Calculated properties

zircon-type ZrSiO4, N-on-O substitution complexed with a N-on-O substitution, charge -1, spin 1/2, about C1 symmetry, nucleus: Zr with 7 O at 2.13 to 2.30 Å and 1 N at 2.16 Å, 2.16 Å from the atom with the most spin by r2SCAN on HSE06 geometries (remark: this charge is never the stable one; the sign means little, as η is near 1) => CQ(⁹¹Zr) -29.3 MHz
m-ZrO2, Sc-on-Zr substitution complexed with a vacancy on the O sublattice, charge +2, spin 1/2, on the O site with 3 Zr at a mean 2.09 Å, about C1 symmetry, nucleus: Zr with 6 O at 2.03 to 2.26 Å, 3.61 Å from the atom with the most spin by r2SCAN on HSE06 geometries (remark: the sign means little, as η is near 1) => CQ(⁹¹Zr) 45.5 MHz
ordered Hf0.5Zr0.5O2 (space group Pc), Al-on-Hf substitution complexed with a W-on-Hf substitution, polar orthorhombic phase, Hf and Zr in alternate (001) planes, charge -1, spin 1, about C1 symmetry, nucleus: Zr with 7 O at 2.02 to 2.34 Å, 3.41 Å from the atom with the most spin by PBEsol on HSE06 geometries (remark: not checked against measurements) => CQ(⁹¹Zr) -29.4 MHz
monoclinic HfO2, La-on-Hf substitution complexed with a Zr-on-Hf substitution, charge +2, spin 3/2, about C1 symmetry, nucleus: Zr with 7 O at 2.05 to 2.19 Å, part of the defect, 7.86 Å from the atom with the most spin by HSE06 => CQ(⁹¹Zr) 11.2 MHz, electric field gradient asymmetry parameter 0.88, Voronoi atomic spin population ρ -0.027 electrons, local s-channel spin population (PAW-sphere projection) -0.004 electrons, PAW-sphere p spin population of the atom -0.001 electrons, Nd↑ − Nd↓ in the atom's PAW sphere -0.021 electrons